Calculated properties

GGA-PBEsol gives Rh2O3(II)-type indium oxide (+2.4% shear, axes [001] and [010]) (remark: doubtful) a hole mass (harmonic mean over directions) of 2.272 m_e.
DD-r²SCANH predicts that MnMgTeO6 (P312, trigonal) (at 8 gigapascals) (remark: not the ground state) has a largest spin moment on one atom of 2.878 μB.
SevenNet-0 (machine-learned potential) predicts that NiCo3Ge4 (C2/m, monoclinic) has a shear modulus (Hill average) of 40.43 GPa, a Young's modulus (Hill average) of 109.7 GPa, a Poisson's ratio (Hill average) of 0.357, a longitudinal speed of sound in a polycrystal of 4.732 km/s, a transverse speed of sound in a polycrystal of 2.231 km/s and an elastic Debye temperature of 314.4 K.
DSH gives BaZnO2 (barium zincate) (P3121, trigonal) (under biaxial strain of -2.4% in the (10-10) plane, other dimensions fixed) a computed smallest direct gap of 5.376 eV.
r²SCAN+rVV10 gives PtSn2Te6 (P-3m1, trigonal) a volume of 29.7 Å³/atom.
GGA-PBEsol gives Ru2Ca2N3 (C2/m, monoclinic) a volume of 14.1 Å³/atom.
r²SCAN predicts that Sn2GeSiO8 (I-4, tetragonal) has a mean electron effective mass of 0.24 m_e.
rVV10 predicts that Bi2ZnSe4 (R3m, rhombohedral) has a computed smallest direct gap of 0.681 eV.